Within DFT-r2SCAN, the Mn_Ir-H_i pair in Ir in #225 (108-site supercell, pair separation 3.28 Å, 3 common host neighbors, H coordinated by 6 Ir) is found to have a shortest H-Ir distance of 1.93 Å.